First-principles data

Compound, Case, Functional, Remark, Result
isolated slab with 6 metal-atom layers built from bulk ferroelectric Pca21 ZrO2 in the (100) orientation, "polar axis c, 1×2 cell, bare, doped with 1 La for Zr and 1 F for O per 51 Å² cell, dopants in the middle layers", r2SCAN+rVV10, not checked against measurements, "mean change on doping in the bond vectors of cation layer 1, counted from the surface, mean of both faces 0.06 Å; mean change on doping in the bond vectors of cation layer 2, counted from the surface, mean of both faces 0.15 Å; mean change on doping in the bond vectors of cation layer 3, counted from the surface, mean of both faces 0.14 Å"
isolated slab with 6 metal-atom layers built from bulk ferroelectric Pca21 HfO2 in the (100) orientation, "polar axis c, 1×2 cell, bare, doped with 1 Al for Hf and 1 interstitial H per 51 Å² cell, dopants in the second cation layer", r2SCAN+rVV10, not checked against measurements; includes a lasting rearrangement of the host, dopant-induced mean bond-vector change of cation layer 1 (layers counted from the face near the dopants) 0.62 Å; dopant-induced mean bond-vector change of cation layer 2 (layers counted from the face near the dopants) 0.31 Å; dopant-induced mean bond-vector change of cation layer 3 (layers counted from the face near the dopants) 0.07 Å; dopant-induced mean bond-vector change of cation layer 4 (layers counted from the face near the dopants) 0.03 Å; dopant-induced mean bond-vector change of cation layer 5 (layers counted from the face near the dopants) 0.02 Å; dopant-induced mean bond-vector change of cation layer 6 (layers counted from the face near the dopants) 0.01 Å
6-cation-layer rutile (P42/mnm) TiO2(110) slab in vacuum, "2×1 cell, bare, doped with 1 Zn for Ti and 1 O vacancy per 38 Å² cell, dopants in the second cation layer", r2SCAN+rVV10, not checked against measurements, dopant-induced mean bond-vector change of cation layer 1 (layers counted from the face near the dopants) 0.11 Å; dopant-induced mean bond-vector change of cation layer 2 (layers counted from the face near the dopants) 0.51 Å; dopant-induced mean bond-vector change of cation layer 3 (layers counted from the face near the dopants) 0.05 Å; dopant-induced mean bond-vector change of cation layer 4 (layers counted from the face near the dopants) 0.02 Å; dopant-induced mean bond-vector change of cation layer 5 (layers counted from the face near the dopants) 0.00 Å; dopant-induced mean bond-vector change of cation layer 6 (layers counted from the face near the dopants) 0.00 Å
isolated slab with 6 metal-atom layers built from bulk ferroelectric Pca21 HfO2 in the (100) orientation, "polar axis c, 1×2 cell, bare, doped with 1 Mg for Hf and 1 O vacancy per 51 Å² cell, dopants in the second cation layer", r2SCAN+rVV10, not checked against measurements, dopant-induced mean bond-vector change of cation layer 1 (layers counted from the face near the dopants) 0.61 Å; dopant-induced mean bond-vector change of cation layer 2 (layers counted from the face near the dopants) 0.58 Å; dopant-induced mean bond-vector change of cation layer 3 (layers counted from the face near the dopants) 0.17 Å; dopant-induced mean bond-vector change of cation layer 4 (layers counted from the face near the dopants) 0.06 Å; dopant-induced mean bond-vector change of cation layer 5 (layers counted from the face near the dopants) 0.04 Å; dopant-induced mean bond-vector change of cation layer 6 (layers counted from the face near the dopants) 0.02 Å
isolated slab with 6 metal-atom layers built from bulk P42/nmc HfO2 in the (101) orientation, "indexed on a 3.6 × 3.6 × 5.2 Å cell, bare, doped with 2 N for O and 1 O vacancy per 45 Å² cell, dopants in the second cation layer", r2SCAN+rVV10, not checked against measurements; the doped film is only metastable, dopant-induced mean bond-vector change of cation layer 1 (layers counted from the face near the dopants) 0.49 Å; dopant-induced mean bond-vector change of cation layer 2 (layers counted from the face near the dopants) 0.25 Å; dopant-induced mean bond-vector change of cation layer 3 (layers counted from the face near the dopants) 0.08 Å; dopant-induced mean bond-vector change of cation layer 4 (layers counted from the face near the dopants) 0.02 Å; dopant-induced mean bond-vector change of cation layer 5 (layers counted from the face near the dopants) 0.01 Å; dopant-induced mean bond-vector change of cation layer 6 (layers counted from the face near the dopants) 0.00 Å
"m-Hf0.5Zr0.5O2 (001) slab in vacuum (P21/c, 6 cation layers)", "Hf and Zr in alternate planes, 2×1 cell, bare, doped with 1 N for O and 1 F for O per 53 Å² cell, dopants in the middle layers", r2SCAN+rVV10, not checked against measurements, "average bond-vector distortion on doping, cation layer 1 counted from the higher-vacuum-level face of the undoped film 0.01 Å; average bond-vector distortion on doping, cation layer 2 counted from the higher-vacuum-level face of the undoped film 0.02 Å; average bond-vector distortion on doping, cation layer 3 counted from the higher-vacuum-level face of the undoped film 0.04 Å; average bond-vector distortion on doping, cation layer 4 counted from the higher-vacuum-level face of the undoped film 0.13 Å; average bond-vector distortion on doping, cation layer 5 counted from the higher-vacuum-level face of the undoped film 0.06 Å; average bond-vector distortion on doping, cation layer 6 counted from the higher-vacuum-level face of the undoped film 0.03 Å"
a free-standing (101) film of 6 cation layers cut from tetragonal (P42/nmc) HfO2, "indexed on a 3.6 × 3.6 × 5.2 Å cell, bare, doped with 1 La for Hf and 1 interstitial H per 45 Å² cell, dopants in the middle layers", r2SCAN+rVV10, not checked against measurements; the doped film is only metastable, "mean change on doping in the bond vectors of cation layer 1, counted from the surface, mean of both faces 0.06 Å; mean change on doping in the bond vectors of cation layer 2, counted from the surface, mean of both faces 0.11 Å; mean change on doping in the bond vectors of cation layer 3, counted from the surface, mean of both faces 0.26 Å"
isolated slab with 6 metal-atom layers built from bulk ferroelectric Pca21 Hf0.5Zr0.5O2 in the (001) orientation, "polar axis c, Hf and Zr in alternate planes, 1×2 cell, with 2 × (OH⁻ added on the positive face and H⁺ added on the negative face), doped with 1 Si for Hf per 53 Å² cell, dopants in the middle layers", r2SCAN+rVV10, not checked against measurements; the doped film is only metastable, "mean change on doping in the bond vectors of cation layer 1, counted from the polarization's positive face 0.09 Å; mean change on doping in the bond vectors of cation layer 2, counted from the polarization's positive face 0.10 Å; mean change on doping in the bond vectors of cation layer 3, counted from the polarization's positive face 0.25 Å; mean change on doping in the bond vectors of cation layer 4, counted from the polarization's positive face 0.34 Å; mean change on doping in the bond vectors of cation layer 5, counted from the polarization's positive face 0.13 Å; mean change on doping in the bond vectors of cation layer 6, counted from the polarization's positive face 0.08 Å"
isolated slab with 6 metal-atom layers built from bulk P42/nmc Hf0.5Zr0.5O2 in the (101) orientation, "indexed on a 3.6 × 3.6 × 5.2 Å cell, Hf and Zr in alternate planes, bare, doped with 2 Sm for Hf and 1 O vacancy per 45 Å² cell, dopants in the middle layers", r2SCAN+rVV10, not checked against measurements; the doped film is only metastable, "mean change on doping in the bond vectors of cation layer 1, counted from the surface, mean of both faces 0.20 Å; mean change on doping in the bond vectors of cation layer 2, counted from the surface, mean of both faces 0.29 Å; mean change on doping in the bond vectors of cation layer 3, counted from the surface, mean of both faces 0.26 Å"
a free-standing (101) film of 6 cation layers cut from tetragonal (P42/nmc) ZrO2, "indexed on a 3.6 × 3.6 × 5.2 Å cell, with 2 H2O taken up on each face, doped with 1 Si for Zr per 45 Å² cell, dopants in the outermost cation layer", r2SCAN+rVV10, not checked against measurements, dopant-induced mean bond-vector change of cation layer 1 (layers counted from the face near the dopants) 0.51 Å; dopant-induced mean bond-vector change of cation layer 2 (layers counted from the face near the dopants) 0.20 Å; dopant-induced mean bond-vector change of cation layer 3 (layers counted from the face near the dopants) 0.06 Å; dopant-induced mean bond-vector change of cation layer 4 (layers counted from the face near the dopants) 0.02 Å; dopant-induced mean bond-vector change of cation layer 5 (layers counted from the face near the dopants) 0.02 Å; dopant-induced mean bond-vector change of cation layer 6 (layers counted from the face near the dopants) 0.03 Å
a free-standing (101) film of 6 cation layers cut from tetragonal (P42/nmc) ZrO2, "indexed on a 3.6 × 3.6 × 5.2 Å cell, bare, doped with 2 Lu for Zr and 1 O vacancy per 45 Å² cell, dopants in the second cation layer", r2SCAN+rVV10, not checked against measurements, dopant-induced mean bond-vector change of cation layer 1 (layers counted from the face near the dopants) 0.52 Å; dopant-induced mean bond-vector change of cation layer 2 (layers counted from the face near the dopants) 0.29 Å; dopant-induced mean bond-vector change of cation layer 3 (layers counted from the face near the dopants) 0.09 Å; dopant-induced mean bond-vector change of cation layer 4 (layers counted from the face near the dopants) 0.03 Å; dopant-induced mean bond-vector change of cation layer 5 (layers counted from the face near the dopants) 0.01 Å; dopant-induced mean bond-vector change of cation layer 6 (layers counted from the face near the dopants) 0.02 Å
isolated slab with 6 metal-atom layers built from bulk P42/nmc HfO2 in the (101) orientation, "indexed on a 3.6 × 3.6 × 5.2 Å cell, with 2 H2O taken up on each face, doped with 2 Y for Hf and 1 O vacancy per 45 Å² cell, dopants in the second cation layer at the face with the lower vacuum level before doping", r2SCAN+rVV10, not checked against measurements; sensitive to the arrangement of H, "average bond-vector distortion on doping, cation layer 1 counted from the higher-vacuum-level face of the undoped film 0.01 Å; average bond-vector distortion on doping, cation layer 2 counted from the higher-vacuum-level face of the undoped film 0.02 Å; average bond-vector distortion on doping, cation layer 3 counted from the higher-vacuum-level face of the undoped film 0.04 Å; average bond-vector distortion on doping, cation layer 4 counted from the higher-vacuum-level face of the undoped film 0.14 Å; average bond-vector distortion on doping, cation layer 5 counted from the higher-vacuum-level face of the undoped film 0.47 Å; average bond-vector distortion on doping, cation layer 6 counted from the higher-vacuum-level face of the undoped film 0.51 Å"